We ran r2SCAN+D3(BJ) on ordered In₀.₇₅Ga₀.₂₅Te₀.₂₅S₀.₇₅ (space group Pm) and found that its electron effective mass m* is 0.45 m_e.
When ordered MgGe₀.₅Si₀.₅P₂ (space group I-4) is calculated with PBEsol, the electron effective mass m* is 0.39 m_e.
When Li2SrSiS4 (space group I-42m) is calculated with TASK, the electron effective mass m* is 0.46 m_e.
We ran HISS on Ga₄Al₃As₇ (space group R3m) and found that its electron effective mass m* is 0.34 m_e.
When CaSF₆ (space group C2) is calculated with WC (remark: doubtful), the electron effective mass m* is 3.78 m_e.
We ran rMGGAC on Ba₄PBiO (space group I4mm) and found that its electron effective mass m* is 0.29 m_e.
When Y₃In₃Bi₂O₁₄ (space group C2) is calculated with r2SCAN, the electron effective mass m* is 0.32 m_e.
We ran PBEsol on BeCu2Br3Cl (space group Cm) and found that its electron effective mass m* is 0.28 m_e.